{"compound": "CoPtNi2", "space_group": "No. 123", "method": "PBEsol", "density [g/cm^3]": 13.19, "average distance from each atom to its closest neighbor [Å]": 2.546, "unit-cell edge length a [Å]": 3.600, "unit cell dimension c [Å]": 3.609, "mean Co-site bond distance (CN = 12) [Å]": 2.548}